Calculated properties

GaRuZr [Imma]; optB88-vdW; near-Fermi-level density of states (DOS, window half-width ≈ 0.2 eV) 0.984 states/eV per atom
rhombohedral CuLaO3; AM05; near-Fermi-level density of states (DOS, window half-width ≈ 0.2 eV) 0.274 states/eV per atom